We ran PET-MAD-S 1.6 (machine-learned potential) on monoclinic Li2MgSiS2Se2 (space group C2, #5) and found that its shear modulus (Hill average) is 19.47 GPa, its Young's modulus (Hill average) is 50.58 GPa, its Poisson's ratio (Hill average) is 0.299, its longitudinal speed of sound in a polycrystal is 4.949 km/s, its transverse speed of sound in a polycrystal is 2.651 km/s and its elastic Debye temperature is 316.5 K.

When orthorhombic CaPb3O4 (space group Cmmm, #65) is calculated with WC, the shear modulus (Hill average) is 48.40 GPa, the Young's modulus (Hill average) is 125.5 GPa, the Poisson's ratio (Hill average) is 0.296, the longitudinal speed of sound in a polycrystal is 4.297 km/s, the transverse speed of sound in a polycrystal is 2.312 km/s and the elastic Debye temperature is 301.0 K.

When orthorhombic BaGe3S4 (space group Cmmm, #65) is calculated with PET-OMat-S (machine-learned potential), the shear modulus (Hill average) is 31.48 GPa, the Young's modulus (Hill average) is 79.81 GPa, the Poisson's ratio (Hill average) is 0.268, the longitudinal speed of sound in a polycrystal is 4.836 km/s, the transverse speed of sound in a polycrystal is 2.724 km/s and the elastic Debye temperature is 314.3 K.

When trigonal Al2ZnPt2 (space group P-3m1, #164) (at 8 GPa) is calculated with PET-MAD-S 1.6 (machine-learned potential), the shear modulus (Hill average) is 70.34 GPa, the Young's modulus (Hill average) is 186.4 GPa, the elastic constant C11 is 259.2 GPa, the elastic constant C12 is 139.4 GPa, the elastic constant C13 is 124.2 GPa and the elastic constant C33 is 304.9 GPa.

When orthorhombic Sn2Co2Au (space group Pmma, #51) is calculated with MACE-MPA-0 (machine-learned potential), the shear modulus (Hill average) is 48.70 GPa, the Young's modulus (Hill average) is 129.2 GPa, the Poisson's ratio (Hill average) is 0.327, the longitudinal speed of sound in a polycrystal is 4.152 km/s, the transverse speed of sound in a polycrystal is 2.108 km/s and the elastic Debye temperature is 275.0 K.

When orthorhombic Al8Ag2Ni2W3Ru (space group Fmmm, #69) (fixed RuW3Ni2Cu2Al8 cell) is calculated with MACE-MPA-0 (machine-learned potential), the shear modulus (Hill average) is 62.79 GPa, the Young's modulus (Hill average) is 172.1 GPa, the Poisson's ratio (Hill average) is 0.370, the longitudinal speed of sound in a polycrystal is 5.794 km/s, the transverse speed of sound in a polycrystal is 2.630 km/s and the elastic Debye temperature is 368.6 K.

We ran PET-OMat-S (machine-learned potential) on orthorhombic Ga2Cu3Ni3 (space group Pmmm, #47) and found that its shear modulus (Hill average) is 63.94 GPa, its Young's modulus (Hill average) is 168.6 GPa, its Poisson's ratio (Hill average) is 0.319, its longitudinal speed of sound in a polycrystal is 5.212 km/s, its transverse speed of sound in a polycrystal is 2.690 km/s and its elastic Debye temperature is 392.9 K.

We ran PET-OMat-S (machine-learned potential) on rhombohedral AlNb2MoC3 (space group R3m, #160) and found that its shear modulus (Hill average) is 50.17 GPa, its Young's modulus (Hill average) is 140.0 GPa, its elastic constant C11 is 407.4 GPa, its elastic constant C12 is 134.3 GPa, its elastic constant C13 is 133.6 GPa and its elastic constant C33 is 380.3 GPa.

We ran PET-MAD-S 1.6 (machine-learned potential) on trigonal ZnMg2Sb2 (space group P3m1, #156) and found that its shear modulus (Hill average) is 20.19 GPa, its Young's modulus (Hill average) is 52.97 GPa, its elastic constant C11 is 86.53 GPa, its elastic constant C12 is 38.09 GPa, its elastic constant C13 is 24.27 GPa and its elastic constant C33 is 78.72 GPa.

We ran DFT (PBEsol) on cubic PdZrBa2O6 (space group Fm-3m, #225) and found that its shear modulus (Hill average) is 97.22 GPa, its Young's modulus (Hill average) is 243.8 GPa, its elastic constant C11 is 324.3 GPa, its elastic constant C12 is 85.41 GPa and its elastic constant C44 is 84.69 GPa.

We ran DFT (PBEsol) on Ba2BiBr (space group R-3m) and found that its shear modulus (Hill average) is 12.39 GPa, its Young's modulus (Hill average) is 31.25 GPa, its elastic constant C11 is 43.83 GPa, its elastic constant C12 is 15.63 GPa and its elastic constant C13 is 16.45 GPa.

When orthorhombic MoNbB2 (space group Amm2, #38) is calculated with SevenNet-0 (machine-learned potential), the shear modulus (Hill average) is 76.75 GPa, the Young's modulus (Hill average) is 210.4 GPa, the Poisson's ratio (Hill average) is 0.371, the longitudinal speed of sound in a polycrystal is 6.875 km/s, the transverse speed of sound in a polycrystal is 3.114 km/s and the elastic Debye temperature is 469.5 K.

When trigonal SiSe2 (space group P-3m1, #164) is calculated with r2SCAN+D3(BJ), the shear modulus (Hill average) is 28.13 GPa, the Young's modulus (Hill average) is 68.63 GPa, the elastic constant C11 is 171.0 GPa, the elastic constant C12 is 39.08 GPa and the elastic constant C13 is 7.81 GPa.

When hexagonal AgCuY2O4 (space group P-6m2, #187) is calculated with r2SCAN meta-GGA, the shear modulus (Hill average) is 33.02 GPa, the Young's modulus (Hill average) is 90.80 GPa, the elastic constant C11 is 183.6 GPa, the elastic constant C12 is 65.52 GPa and the elastic constant C13 is 84.92 GPa.

We ran SevenNet-0 (machine-learned potential) on trigonal InZnCsCl6 (space group P312, #149) and found that its shear modulus (Hill average) is 6.14 GPa, its Young's modulus (Hill average) is 16.45 GPa, its elastic constant C11 is 33.00 GPa, its elastic constant C12 is 16.42 GPa, its elastic constant C13 is 11.68 GPa and its elastic constant C33 is 18.52 GPa.

We ran PET-OMat-S+D3(BJ) (machine-learned potential) on cubic AlCoMnTa (space group F-43m, #216) and found that its shear modulus (Hill average) is 136.0 GPa, its Young's modulus (Hill average) is 338.8 GPa, its elastic constant C11 is 405.9 GPa, its elastic constant C12 is 129.8 GPa, its elastic constant C44 is 134.7 GPa and its Poisson's ratio (Hill average) is 0.245.